Compound & Case & Functional & Remark & Result \\
\hline
amorphous In-Ga-Zn oxide (In:Ga:Zn = 5:1:3) & O atom (bonded to 2 In and 2 Zn; 2.71 Å from the defect) at an O vacancy (charge +2; the missing O was bonded to 3 In and 1 Zn; nearest metals In at 2.3 Å, In at 2.7 Å, Zn at 2.7 Å, In at 2.8 Å and In at 3.4 Å) & LAK on r²SCAN geometries & such values missed their lab check; a learned potential made the glass; includes a lasting rearrangement of the glass; the sign means little, as η is near 1 & oxygen-17 quadrupolar coupling C_Q -1.77 MHz \\
dried amorphous SiO2 substrate with exposed, strained silicon sites and 1.4 × 10¹⁴ free OH groups per cm² & surface Si atom (bonded to 4 O, and to N of the adsorbate; 1.4 Å below the adsorbate-free surface's top heavy atom) beside intact adsorbed SiMe2(NMe2)2, surface coverage 0.69 nm⁻² & HSE06 ΔSCF on r²SCAN+rVV10 geometries & its lab check passed, but had no case like this; one small patch, and a learned potential made the glass; the surface is metastable, as it has a lower form & BE(Si 2p3/2) relative to E_vac of the surface prior to adsorption (single-line experimental calibration) 109.18 eV; Si 2p3/2 binding energy shift relative to the substrate peak 0.33 eV \\